crystal  symmetry  case  functional  result
Dy₂Co(SO₄)₂(TeO₃)₂  P1̄  at 300 K  r2SCAN+U  median mean free path (MFP) of heat-conducting phonons 19 nm; thermal-conductivity-weighted median phonon lifetime 8.1 ps
SrCuTeF  P4/nmm  -  GW (G₀W₀@r2SCAN)  theoretical E_g (direct) 2.92 eV; theoretical fundamental gap including spin–orbit effects 2.76 eV; theoretical spin-orbit-corrected direct band-gap energy 2.76 eV